DFT results

Crystal  Space group  Theory  Bulk modulus K [GPa]  measured
VBaP  P4/nmm, No. 129  r2SCAN+rVV10  34  -
GaPtCa2  P2_1/m, No. 11  DFT (r2SCAN)  50  -
NbBa2O3N  Cmcm, No. 63  DFT (r2SCAN)  113  -
C11H21O2P  P-1, No. 2  r2SCAN+rVV10  10  -
IrSbS  Pca2_1, No. 29  DFT (r2SCAN)  153  -
Ru  R-3m, No. 166  DFT (r2SCAN)  336  Ru (hexagonal, P63/mmc): bulk modulus 321 GPa
Cu4Ba2GeSb3  P-4m2, No. 115  DFT (r2SCAN)  64  -
TlGd2  P6_3/mmc, No. 194  DFT (r2SCAN)  54  -